Task: estimate the HSE03 result for BaPb2SrO4 [P4/mmm] (remark: doubtful: the cell and its end members may not have kept one structure).
Answer: energy of mixing from Ba3SrO4 and Pb3SrO4 in the Pm-3m structure -13.32 meV/atom